First-principles data

SrHN in Pnma, (110) surface, 10.4 Å film; r2SCAN; electron affinity χ 1.29 eV